Formula & Space group & Case & Theory & Longest W bond length in the first coordination shell [Å] & out-of-plane strain ε_⊥ for the (001) orientation [%] \\
\hline
W2SeTe3 & Pm & +2.25% biaxial strain in the (001) plane & r2SCAN+D3(BJ) & 2.882 & -2.940 \\